Simulation summary

near-interface Ga dangling bond (three N neighbours) with an extra Br, SiO$_2$ on polar-face GaN, 0.7 Å from the SiO$_2$/Ga-face GaN(0001) interface (interface 1), on the GaN side
functional: TASK
remark: one site in one model; one charge is only metastable; a lower structure may be missing; the passivant doesn't stay bonded at the defect; the defect moves or rebonds away from this site; its depth differs with its charge; the same calculation in HSE06 missed its lab check
defect transition level (-1/-2) above E$_V$ of GaN: 3.97 eV